First-principles data

Formula & Symmetry & Case & Method & Remark & Result \\
\hline
2H-WS$_{2}$ & P6$_{3}$/mmc, #194 & N$_\text{i}$ & HSE06 & - & nearest-neighbour N–S distance, charge state 0 1.66 Å; nearest-neighbour N–S distance, charge state -1 1.67 Å \\
TS2 structure on the Al–O cleavage pathway of AlF$_{2}$(H$_{2}$O)-OAl(OH)$_{2}$(H$_{2}$O) (a molecular model of Al$_{2}$O$_{3}$) reacting with HCl in water & - & 3 further explicit waters, etchant at 1 mol/L, its parts already together, a path on which the metal first binds the new group; at this point: Al-O breaks & ωB97M-V/SMD//B3LYP-D4 & - & Al(central)–O(leaving) Wiberg index 0.09; intrinsic atomic orbital partial charge on the central aluminum atom 1.40 e; IAO-derived partial atomic charge on the O being displaced -0.90 e \\
NO adsorbed on amorphous SiO2 with 4.1 Si-CH3 per nm² & - & coverage 0.69 per nm², reacted: CH3NO (with CH3 from the surface, on Si) & r²SCAN+rVV10 & not checked against measurements; one small patch, and a learned potential made the glass; other products may be lower & reactive adsorption energy E$_{ads}$ vs. gas-phase adsorbate (more negative = stronger binding) -0.96 eV \\
amorphous InGaZnO$_{4}$ quenched at 270 K/ps & - & In atom (neighbours O at 2.04, 2.10, 2.15, 2.19 and 2.27 Å; nearest metal Ga at 3.21 Å), quenched structure 3, no defects & LAK ΔSCF on r²SCAN geometries & not checked against measurements; a learned potential made the glass & In 3d core-level shift (CLS) from the mean In binding energy in the pristine film 0.48 eV \\
near-interfacial V_O in an amorphous Al$_{2}$O$_{3}$/InGaZnO$_{4}$ bilayer, both layers amorphous & - & d = 5.1 Å from interface 1 into a-Al$_{2}$O$_{3}$, local coordination 4 × Al & TASK & one site in one model; one charge is only metastable; the same calculation in HSE06 missed its lab check & ε(+1/0) − E$_{VBM}$, a-InGaZnO$_{4}$ 2.76 eV \\
gas-phase reaction Al(CH3CH(CH2)CH3)Br2 → Al(CH3CH(CH2)CH3)Br + Br & - & - & a collision-limit estimate on ωB97M(2)//PBE0-D3(BJ) with Lindemann falloff & not checked against measurements & log k upper limit (base 10, k in s⁻¹) at 300 °C and 100 Pa N$_{2}$ -22.1 \\
ordered Hf$_{0.5}$Zr$_{0.5}$O$_{2}$ & Pc, #7 & Pt$_\text{Hf}$, M$_{tot}$ = 0 μ_B at q = 0, M$_{tot}$ = 1 μ_B at q = -1 & r2SCAN & such barriers missed their lab check, and real ones can be far lower & Marcus barrier for electron capture in charge state 0 0.11 eV \\
the reaction Mo((CH3)3CN)(N(CH3)2)2* → Mo((CH3)3CN)(N(CH3)2)* + N(CH3)2* on Si-terminated hexagonal MoSi2(10-11) & - & - & RPBE//rev-vdW-DF2 & this method puts whole depositions too far uphill & reaction energy E$_{rxn}$, non-interacting separate adsorbates -0.27 eV \\
F on O's site in a stack of amorphous ZrO$_{2}$ between TiN(001) electrodes with 5.2 more O per nm² & - & site coordinated to 1 Ti and 2 Zr, 1.9 Å from the electrode's surface plane at interface 1, 8.6×10¹³ cm⁻² & r2SCAN & one site in one model & defect-induced gain in Bader electrons of the electrode 0.34; distance from the F atom to its nearest bonded neighbour, Ti 2.1 Å; Bader charge of the F atom -0.80 e \\
elementary step CH$_{3}$C(O)CC(CH$_{2}$)O* + O* → CH$_{3}$C(O)CC(CH)O* + OH* on Mo(110) & - & - & harmonic transition-state theory on optB88-vdW//rev-vdW-DF2 & the same calculation in rev-vdW-DF2 missed its lab check on barriers & log10 of the forward rate constant in s⁻¹ at 200 °C, per site at unit coverages -4.6; log10 of the forward rate constant in s⁻¹ at 300 °C, per site at unit coverages -1.6; log10 of the forward rate constant in s⁻¹ at 400 °C, per site at unit coverages 0.6; lg(k$_{rev}$/s⁻¹) at 300 °C, site-normalised, unit coverages 7.4 \\
wurtzite GaN with Y on 4.17% of the cation sites & - & stress-free, one quasi-random Ga46Y2N48 cell & LDA & the same calculation in HSE06 missed its lab check & calculated bandgap energy (counting any defect levels) 2.14 eV \\
gas-phase reaction Rh(allyl)(chd) + H2 → RhH(chd) + propene & - & chd: 1,3-cyclohexadiene & ωB97M(2)//PBE0-D3(BJ) & not checked against measurements; a lower saddle may have been missed; oxidative addition wasn't searched & H$_{TS}$ − ΣH(separated reactants) at 298 K, one step 178.5 kJ/mol \\
diffusion of the pair of substitutional As and a vacancy on Si sites along the Σ5 (210)[001] symmetric tilt grain boundary in diamond-cubic Si & - & Q = 0 & HSE06 & not checked against measurements & change in defect formation energy on segregation from bulk Si (negative values favour segregation) -1.27 eV \\
a single Rh adatom on bare α-Al2O3(0001) & - & - & r²SCAN+rVV10 & - & closest O separation at the diffusion saddle point (lowest-barrier hop) 2.20 Å; height h at the TS of the most favorable hop, above the top atom of the clean surface 1.85 Å; Bader charge in the transition state (TS) of the easiest hop -0.03 e; Hirshfeld spin moment (absolute value) of the diffusing adatom at the top of the lowest hopping barrier 1.11 μ_B \\
AlBr$_{3}$/γ-TiAl(110) (Al-terminated) & - & - & rev-vdW-DF2 & this method missed its lab check & adsorption energy E$_{ads}$ (negative = bound) -2.12 eV; formation energy E$_{f}$ with respect to solid aluminum and gaseous HBr and H$_{2}$ -5.11 eV \\
Ga(NMe2)3 adsorbed on bare β-Ga2O3(010) & - & coverage 0.73 per nm², intact & r²SCAN+rVV10 & the surface is metastable, as it has a lower form; at best metastable, as a reacted form is lower in r2SCAN+rVV10 & Bader charge on the adsorbate (net, positive for electron loss) 0.26 e; E$_{vac}$(after adsorption) − E$_{vac}$(before adsorption) -1.25 eV \\
W (110), bare & - & reaction HfI4 → HfI3* + I* at a full inhibitor layer of acetylacetone (enol) (bound by Hacac → C5H7O2* + ½ H2; 2.7 per nm²), less one molecule per cell,, lateral cell area 1.48 nm², under 10 Pa of gas & transition-state theory on r²SCAN+rVV10 & not checked against measurements; the product can fall back, so it assumes a further step that takes 1 s; with estimated vibrations & log10(r$_{net}$ / s⁻¹) per site at 150 °C, competing reactions neglected -6.6; log10(r$_{net}$ / s⁻¹) per site at 250 °C, competing reactions neglected -5.2; log10(r$_{net}$ / s⁻¹) per site at 350 °C, competing reactions neglected -4.2 \\
one silver atom on an unsupported, defect-free monolayer of 1T-PtS$_{2}$ & - & - & HSE06+rVV10 on r²SCAN+rVV10 geometries & not checked against measurements; the highest hop lies on one face, not in the crossing & activation energy for penetration of the sheet from the site where it lands 3.56 eV \\
dissociation of adsorbed CH$_{3}$C(CH$_{3}$)CH$_{3}$ into CH$_{3}$C(CH$_{2}$)CH$_{3}$* and H* on Si-terminated t-WSi$_{2}$(112) (tetragonal) & - & - & harmonic transition-state theory on RPBE//rev-vdW-DF2 & - & log10 of the forward rate coefficient in s⁻¹ at 200 °C -7.3; log10 of the forward rate coefficient in s⁻¹ at 300 °C -3.9; log10 of the forward rate coefficient in s⁻¹ at 400 °C -1.5; lg(k$_{rev}$/s⁻¹) at 300 °C, site-normalised, unit coverages -1.1 \\
Al$_{2}$O$_{3}$ on Si(001) with an interfacial SiO$_{2}$ layer & - & Si atom (bonded to 3 Si at 2.37 to 2.38 Å; 0.0 Å from the defect's centre; 0.3 Å into the Si from the Si/SiO2 interface at the channel's lower face) at a Si dangling bond (backed by three Si) (charge -1; 0.3 Å into the Si from the Si/SiO2 interface at the channel's lower face) in a stack & HSE06 ΔSCF & atoms' shifts narrowly missed their lab check; one small model of the interface; the frozen core made Si's shifts 12% too large in test molecules & Si 2p chemical shift relative to the same atom in the absence of the defect -1.48 eV \\
freestanding ZrO$_{2}$ membrane with (100) faces and 6 cation layers, derived from the centrosymmetric Pbcn polymorph & - & ε$_{∥}$ = +1.5% (biaxial), both faces clean, (hkl) in the 5.0 × 5.6 × 5.2 Å setting & HSE06 on r²SCAN+rVV10 geometries & not checked against measurements; the Pbcn crystal isn't quite a minimum; the k-mesh can miss a band edge & electron affinity from the bulk CBM, averaged over both surfaces 2.41 eV \\
reaction CFClI$_{2}$(g) + e⁻ → CFI$_{2}$⁺(g) + Cl⁻(g) + e⁻ & - & - & CCSD(T)//ωB97X-D3(BJ) & not checked against measurements & thermodynamic threshold energy at 0 K 7.21 eV \\
gas-phase ion-pair formation e⁻ + SnMe3(OiPr) → SnMe2(OiPr)⁺ + CH3⁻ + e⁻ & - & - & ωB97M-V//ωB97X-D3(BJ) & not checked against measurements & thermodynamic threshold energy at 0 K 9.29 eV \\
cubic diamond (C) & - & Re$_\text{C}$, most stable configuration of each charge state & HSE06 & - & diagonal component of the isotropic elastic dipole tensor, P$_{11}$ = P$_{22}$ = P$_{33}$ (charge state +1, E$_{F}$ at VBM, positive for lattice expansion) 42.1 eV \\